amorphous Al78Mg22 oxide / r²SCAN+rVV10 (remark: a learned potential made the glass) / density ρ 3.069 g/cm3 / Young's modulus (Y) 144.764 GPa / average cation coordination number 4.528 / average bond distance 1.853 Å / formation energy per atom -3.178 eV atom⁻¹